Calculated properties

| Compound | Case | Functional | Remark | Result |
|---|---|---|---|---|
| bare Mo(110) | MoCl5 adsorbed on a full inhibitor layer of methanesulfonic acid (bound by MeSO3H → CH3SO3* + ½ H2; 5.9 per nm²), less one molecule per cell,, 1.54 nm² cell | r²SCAN+rVV10 | not checked against measurements; the adsorbed precursor is ionized, so this holds only at about one per cell; the reference layer relaxed to a lower form | energy change on adsorption of the intact molecule (negative if bound) -2.90 eV |
| dissociative attachment process e + MoClBr₂ → Cl + MoBr₂⁻ in the gas phase | - | r²SCAN-D4//ωB97X-D3(BJ) | not checked against measurements | thermodynamic energy threshold E_thr at 0 K 1.48 eV |
| the third transition state in the aqueous cleavage of the Si-N bond of Si(OSiH3)2(OH)-NHSiH3 (a cluster model of silicon oxynitride) by water (helped by H3PO4) | 3 further explicit waters, etchant at 1 mol/L, associative path; at this point: Si-N breaks | ωB97M-V/SMD//B3LYP-D4 | - | WBI of the Si–N bond to the leaving group 0.19; intrinsic atomic orbital partial charge on the central silicon atom 1.89 e; IAO atomic charge on the departing N atom -0.97 e |
| the gas-phase protolysis TiCl4 + HN(CH3)2 → Ti(N(CH3)2)Cl3 + HCl | - | r²SCAN-D4//ωB97X-D3(BJ) | the same calculation in ωB97M-V missed its lab check on activation energies | activation enthalpy ΔH‡ at 298 K for the singlet pathway from isolated reactants 33.3 kJ mol⁻¹ |
| otherwise hydrogen-terminated 4H-SiC(0001̄) surface with steps one bilayer high | reaction SiH2(g) + CH3* → CH2(SiH3)* (insertion in a surface bond) at a surface Si atom at a step's edge, a neighbouring Si bears H, 2.62 nm² cell | rev-vdW-DF2//r²SCAN+rVV10 | not checked against measurements; a structure isn't fully relaxed | E_ads of the unreacted molecule (negative = bound) -0.50 eV; reaction energy ΔE, separated reactants → product -2.38 eV |
| gas-phase ligand-exchange reaction YCl₃ + Si₂H₆ → YHCl₂ + SiH₃SiH₂Cl | - | collision-limit rate theory on PW6B95-D3(BJ)//ωB97X-D3(BJ) | not checked against measurements; no saddle was found, and the real rate may be far lower | log10 of an upper limit on the rate constant (cm³ molecule⁻¹ s⁻¹) at 100 °C in the high-pressure limit -28.7; log10 of an upper limit on the rate constant (cm³ molecule⁻¹ s⁻¹) at 200 °C in the high-pressure limit -24.3; log10 of an upper limit on the rate constant (cm³ molecule⁻¹ s⁻¹) at 300 °C in the high-pressure limit -21.3; log10 of an upper limit on the rate constant (cm³ molecule⁻¹ s⁻¹) at 400 °C in the high-pressure limit -19.3 |
| amorphous SiOₓ with x = 1.75 (modelled as Si40O70) | reaction Si-O + HF → Si-F + H-O of one molecule with one Si-O bond, lowest found in a search over such bonds | rev-vdW-DF2 on r²SCAN+rVV10 geometries | the same calculation in r2SCAN+rVV10 missed its lab check on reaction energies; the glass is a bond-switching model | product-state energy with the free molecule plus empty glass as the zero of energy (negative = more stable) -0.74 eV |
| amorphous In-Ga oxide (In:Ga = 1:1) | In atom (bonded to 6 O; 3.71 Å from the defect) at an O vacancy holding two H (charge +2; as one H on metal and a hydroxyl; the missing O was bonded to 2 In and 1 Ga; nearest metals Ga at 1.9 Å, In at 2.3 Å, In at 2.3 Å, Ga at 3.6 Å and In at 3.7 Å) | DFT (r2SCAN) | such values missed their lab check, which had only other elements; a learned potential made the glass | ¹¹⁵In quadrupolar coupling constant C_Q -142 MHz; EFG asymmetry parameter η 0.79 |